Calculated properties

- Hg2As3P [P21]: r2SCAN meta-GGA volume 26.3 Å³/atom